First-principles data

r2SCAN+rVV10 gives a (10-1) slab of Sb3Te2S2 (C2/m) a work function of 4.3 eV.
r2SCAN meta-GGA gives Hf2Ni12P7 (P-6) a volume of 12 Å³ per atom.
HSE06 hybrid DFT predicts that Mg3BeTe4 (Pmn21) has a calculated least direct gap of 3.34 eV and a calculated band gap with spin-orbit coupling of 3.06 eV.
r2SCAN meta-GGA predicts that ThSiO4 (thorium silicate) (I41/amd) has a net moment of 0.0 μB per atom.
r2SCAN meta-GGA gives RhPO4 (rhodium phosphate) (Imma) a net moment of 0.0 μB per atom.
G0W0 from r2SCAN (with r2SCAN's spin-orbit coupling added) predicts that HfGe3O8 (P2/c) has a calculated least direct gap by G0W0 with spin-orbit coupling of 5.35 eV and a calculated excess of the least direct gap over the band gap by G0W0 with spin-orbit coupling of 0.00 eV.
r2SCAN meta-GGA gives Sc3V6C8 (R-3) a shear modulus of 167 GPa and a Young's modulus of 392 GPa.
r2SCAN meta-GGA predicts that Y2Au2In (P4/mbm) has a shear modulus of 35 GPa and a Young's modulus of 92 GPa.
HSE06 hybrid DFT gives Bi2Zn3B7N7 (P3) a calculated least direct gap of 2.82 eV and a calculated band gap with spin-orbit coupling of 2.34 eV.
r2SCAN meta-GGA predicts that Zn8PtTe7 (F-43m) has a shear modulus of 24 GPa and a Young's modulus of 62 GPa.
r2SCAN meta-GGA gives SrBeF4 (strontium fluoroberyllate) (Cmcm) a density of 3.47 g/cm³, an energy above competing phases of 19 meV/atom and a cohesive energy of 5.41 eV/atom.
r2SCAN meta-GGA gives a (110) slab of Li3Sn (Fm-3m) a work function of 3.8 eV.
In experiments on GaSb (F-43m), the density is 5.61 g/cm³ (cubic) and the cohesive energy is 134 kcal/mol (ZnS type, atomization enthalpy at 298 K, thermochemical cycle). r2SCAN meta-GGA gives zinc-blende GaSb (F-43m) a density of 5.51 g/cm³, an energy above competing phases of -232 meV/atom and a cohesive energy of 2.92 eV/atom.
r2SCAN+rVV10 gives LiGdHg22Cd8S32 (P1) an energy of formation of -0.4 eV per atom.
r2SCAN meta-GGA predicts that Ba2AgReO6 (Fm-3m) has a shear modulus of 29 GPa and a Young's modulus of 79 GPa.
r2SCAN meta-GGA predicts that a (112) slab of Ba3Pt7Au8 (Cmmm) has a surface energy of 1.2 J/m².
r2SCAN+U ΔSCF, scaled to measurement predicts that BaMg3GeN4 (P-1) has an estimated energy of Ce³⁺'s lowest 4f-5d absorption of 2.39 eV.
r2SCAN meta-GGA gives Li15MnPO7 (P1) a net moment of 0.0 μB per atom.
r2SCAN meta-GGA predicts that SbO(AsO4) (P212121) has an electron mass in the lightest direction of 0.40 mₑ, an electron mass in the heaviest direction of 0.48 mₑ, an electrons' distance to the next band at their edge of 2.04 eV, an electrons' least distance to the next band, among the states near their edge of 1.71 eV, a distance from the electrons' edge to the other spin's of 0.00 eV and a hole mass in the lightest direction of 2.74 mₑ.
r2SCAN+rVV10 gives a (001) slab of K3Mn2H2Cl5 (Immm) (against: CdTe) a semilocal ionisation energy of 3.94 eV and a semilocal electron affinity of 1.17 eV.
r2SCAN meta-GGA gives ThIrIn (P-62m) a shear modulus of 43 GPa and a Young's modulus of 117 GPa.
r2SCANh predicts that Sr7PtSn8O24 (P1) has an energy of formation of -2.2 eV per atom.
DFT (PBEsol) gives V-phase Sc2AlSi2 a volume of 17 Å³ per atom.
r2SCAN meta-GGA predicts that BaAg3ZnTa3O12 (R-3) has a shear modulus of 76 GPa and a Young's modulus of 200 GPa.